| Crystal | Theory | Remark | E_b(1 ML) = (E_slab + N E_atom − E_ML/slab)/N [eV] | First-monolayer subsurface energy relative to the surface overlayer, per atom (negative if burial is favoured) [eV] |
|---|---|---|---|---|
| fully strained (unrelaxed in-plane) epitaxial Pd layer on Rh(100) | r²SCAN+rVV10 | this method missed its lab check on wetting | 4.78 | 0.58 |